{"formula": "Rh(MeCp) adsorbed on Rh(111)", "xc": "rev-vdW-DF2", "minimum Rh-Rh bond length between adsorbate and surface [Å]": 2.52, "longest intra-adsorbate Rh-C bond length [Å]": 2.22, "longest carbon-carbon bond length in the adsorbate [Å]": 1.49}